r2SCAN run on Ba3SiO5 (I4/mcm) finished: Fröhlich polaron binding energy Ep (hole) = 279 meV, Fröhlich polaron binding energy Ep (electron) = 291 meV